DFT results

Crystal; Symmetry; Method; Saturation magnetisation μ_0M_s [T]; Fermi-level spin polarization [%]
orthorhombic Ba5 Ca6; Immm; DFT-r2SCAN; 0.002; -7